{"formula": "hexagonal Cu2La2PSb", "sg": "P-6m2", "xc": "DFT (PBEsol)", "enthalpy of formation [eV atom⁻¹]": -0.86}